Computed values

formula	space group	theory	result
orthorhombic intermetallic SrPdGa₃	Cmcm, no. 63	r²SCAN	mean atoms-in-molecules (AIM) basin volume for Sr 18.5 Å³; mean atoms-in-molecules (AIM) basin volume for Pd 23.5 Å³; mean atoms-in-molecules (AIM) basin volume for Ga 19.6 Å³
tetragonal intermetallic Ti₅MoZn₂	I4/mmm, no. 139	r²SCAN	mean atoms-in-molecules (AIM) basin volume for Ti 12.6 Å³; mean atoms-in-molecules (AIM) basin volume for Mo 25.9 Å³; mean atoms-in-molecules (AIM) basin volume for Zn 19.7 Å³
hexagonal Eu₃WO₆(BO₃)	P6₃, no. 173	r²SCAN	mean atoms-in-molecules (AIM) basin volume for Eu 14.6 Å³; mean atoms-in-molecules (AIM) basin volume for W 9.2 Å³; mean atoms-in-molecules (AIM) basin volume for B 1.4 Å³; mean atoms-in-molecules (AIM) basin volume for O 13.0 Å³
orthorhombic Na₂HgF₆ (sodium mercury fluoride)	Pnnm, no. 58	r²SCAN	mean atoms-in-molecules (AIM) basin volume for Na 8.4 Å³; mean atoms-in-molecules (AIM) basin volume for Hg 14.3 Å³; mean atoms-in-molecules (AIM) basin volume for F 17.6 Å³
potassium rhodizonate (KC₃O₃)	-	r²SCAN	mean atoms-in-molecules (AIM) basin volume for K 19.8 Å³; mean atoms-in-molecules (AIM) basin volume for C 7.9 Å³; mean atoms-in-molecules (AIM) basin volume for O 17.4 Å³
tetragonal LaMn₂C₂ (lanthanum manganese carbide)	I4/mmm, no. 139	r²SCAN	mean atoms-in-molecules (AIM) basin volume for La 20.4 Å³; mean atoms-in-molecules (AIM) basin volume for Mn 9.4 Å³; mean atoms-in-molecules (AIM) basin volume for C 12.8 Å³
monoclinic niobium(V) iodide	P2₁/c, no. 14	r2SCAN+rVV10	mean atoms-in-molecules (AIM) basin volume for Nb 14.5 Å³; mean atoms-in-molecules (AIM) basin volume for I 42.6 Å³
TiCu4Zn5	P4/mmm	r²SCAN	mean atoms-in-molecules (AIM) basin volume for Ti 12.2 Å³; mean atoms-in-molecules (AIM) basin volume for Cu 12.7 Å³; mean atoms-in-molecules (AIM) basin volume for Zn 13.4 Å³
tetragonal BaMg₂Hf₂O₇ (barium magnesium hafnium oxide)	I4/mmm, no. 139	r²SCAN	mean atoms-in-molecules (AIM) basin volume for Ba 22.5 Å³; mean atoms-in-molecules (AIM) basin volume for Mg 4.7 Å³; mean atoms-in-molecules (AIM) basin volume for Hf 9.7 Å³; mean atoms-in-molecules (AIM) basin volume for O 14.4 Å³
triclinic MnH₂Br₄	P-1, no. 2	r2SCAN+U+rVV10	mean atoms-in-molecules (AIM) basin volume for Mn 12.4 Å³; mean atoms-in-molecules (AIM) basin volume for H 4.7 Å³; mean atoms-in-molecules (AIM) basin volume for Br 35.5 Å³
monoclinic Rb₂Y₂ZrSe₆ (rubidium yttrium zirconium selenide)	C2/m, no. 12	r2SCAN+rVV10	mean atoms-in-molecules (AIM) basin volume for Rb 28.9 Å³; mean atoms-in-molecules (AIM) basin volume for Y 15.1 Å³; mean atoms-in-molecules (AIM) basin volume for Zr 13.6 Å³; mean atoms-in-molecules (AIM) basin volume for Se 38.1 Å³
monoclinic Ca₂CuRh₃O₈ (calcium copper rhodium oxide)	Cm, no. 8	r2SCAN+U	mean atoms-in-molecules (AIM) basin volume for Ca 12.6 Å³; mean atoms-in-molecules (AIM) basin volume for Cu 13.2 Å³; mean atoms-in-molecules (AIM) basin volume for Rh 11.9 Å³; mean atoms-in-molecules (AIM) basin volume for O 12.9 Å³
orthorhombic intermetallic BaAuSn₂	Cmcm, no. 63	r²SCAN	mean atoms-in-molecules (AIM) basin volume for Ba 28.5 Å³; mean atoms-in-molecules (AIM) basin volume for Au 28.6 Å³; mean atoms-in-molecules (AIM) basin volume for Sn 30.3 Å³
Sr2Pt4Ge3Sb	P-4m2	r²SCAN	mean atoms-in-molecules (AIM) basin volume for Sr 17.9 Å³; mean atoms-in-molecules (AIM) basin volume for Pt 24.7 Å³; mean atoms-in-molecules (AIM) basin volume for Ge 16.9 Å³; mean atoms-in-molecules (AIM) basin volume for Sb 21.3 Å³
KCrSn2Br8	P-1	r2SCAN+U+rVV10	mean atoms-in-molecules (AIM) basin volume for K 23.2 Å³; mean atoms-in-molecules (AIM) basin volume for Cr 10.2 Å³; mean atoms-in-molecules (AIM) basin volume for Sn 25.6 Å³; mean atoms-in-molecules (AIM) basin volume for Br 36.2 Å³
monoclinic BaCo₂Cl₆ (barium cobalt chloride)	C2/c, no. 15	r2SCAN+U+rVV10	mean atoms-in-molecules (AIM) basin volume for Ba 26.4 Å³; mean atoms-in-molecules (AIM) basin volume for Co 13.2 Å³; mean atoms-in-molecules (AIM) basin volume for Cl 32.2 Å³
monoclinic Na₂MgZr₂Te₆ (sodium magnesium zirconium telluride)	C2/m, no. 12	r2SCAN+rVV10	mean atoms-in-molecules (AIM) basin volume for Na 9.9 Å³; mean atoms-in-molecules (AIM) basin volume for Mg 6.7 Å³; mean atoms-in-molecules (AIM) basin volume for Zr 15.1 Å³; mean atoms-in-molecules (AIM) basin volume for Te 46.3 Å³
rhombohedral ordered Y₂Mg₀.₅Zn₀.₅Ag	R-3m, no. 166	r²SCAN	mean atoms-in-molecules (AIM) basin volume for Y 18.6 Å³; mean atoms-in-molecules (AIM) basin volume for Mg 19.9 Å³; mean atoms-in-molecules (AIM) basin volume for Ag 35.8 Å³; mean atoms-in-molecules (AIM) basin volume for Zn 29.8 Å³
orthorhombic intermetallic SrLa₂Ga₄	Immm, no. 71	r²SCAN	mean atoms-in-molecules (AIM) basin volume for Sr 20.3 Å³; mean atoms-in-molecules (AIM) basin volume for La 27.4 Å³; mean atoms-in-molecules (AIM) basin volume for Ga 28.5 Å³
cubic intermetallic MgCo	Fd-3m, no. 227	r²SCAN	mean atoms-in-molecules (AIM) basin volume for Mg 7.6 Å³; mean atoms-in-molecules (AIM) basin volume for Co 22.9 Å³
rhombohedral intermetallic Ba₄Ag₂Ga	R-3m, no. 166	r²SCAN	mean atoms-in-molecules (AIM) basin volume for Ba 34.7 Å³; mean atoms-in-molecules (AIM) basin volume for Ag 47.2 Å³; mean atoms-in-molecules (AIM) basin volume for Ga 39.2 Å³
tetragonal intermetallic BaAu₁₁	I4₁/amd, no. 141	r²SCAN	mean atoms-in-molecules (AIM) basin volume for Ba 25.0 Å³; mean atoms-in-molecules (AIM) basin volume for Au 19.8 Å³
Zr3Ge2	P4/mbm	r²SCAN	mean atoms-in-molecules (AIM) basin volume for Zr 17.1 Å³; mean atoms-in-molecules (AIM) basin volume for Ge 23.1 Å³
Ba4LaIn5	P4/mmm	r²SCAN	mean atoms-in-molecules (AIM) basin volume for Ba 31.2 Å³; mean atoms-in-molecules (AIM) basin volume for La 27.2 Å³; mean atoms-in-molecules (AIM) basin volume for In 44.1 Å³